DFT results

We ran DFT (PBEsol) on a sheet of ordered WZrS3Te0.5Se0.5 and found that its mean density of states in a window of roughly ±0.4 eV centred on EF is 0.525 states/eV per atom and its enthalpy of mixing from the two-dimensional end members WZrS3Se and WZrS3Te of the same structure type is -1.607 meV per atom.
When AlGa3As4 [Pm-3m] is calculated with DFT (r2SCAN), the bulk modulus B is 86 GPa.